Cu₂ScYO₂Se₂ (#99), lead-on-yttrium substitution (Pb_Y), 1 in 4 by HSE => computed largest spacing between adjacent energy levels near the Fermi level 2.058 eV, computed energy separation between the highest filled and lowest empty states 0.000 eV
UCu₅ intermetallic (#216), neutral copper on the uranium site (Cu_U), 24-atom cell by AM05 => D(E) averaged from about 0.4 eV below to about 0.4 eV above E_F 1.261 states/eV per atom, spin polarisation of the electronic states near the Fermi level 57.73 %, maximum local spin moment 1.574 μB
SbSe₂, bismuth-on-selenium substitution (Bi_Se) (3-fold site) in a sheet, 1 in 48 by mBEEF => total spin moment per cell 1 μB, maximum local spin moment 0.212 μB
Pb₂RuBiO₆ (lead ruthenium bismuth oxide) (#14), (001)-oriented surface, 8.3 Å film by HSE (remark: not the ground state) => surface formation energy 0.27 J/m2
Y2Pt6Si (R-3m), (0001) surface, 5.8 Å film by r²SCAN => surface formation energy 1.05 J/m2
Zr₃RhCu₂Al₃ intermetallic (#189) by MACE-MPA-0 (machine-learned potential) => E_form -0.60 eV per atom
6H-carborundum (#186), tin-on-carbon substitution (Sn_C) (site 3 of 3), 1 in 24 by r²SCAN+D3(BJ) (remark: doubtful: the cell, or its vacuum, may be too small for this result) => substitution energy 8.99 eV
ScGeTe₃ (#11), isolated sheet, 1 layer by r²SCAN => electron work function 5.43 eV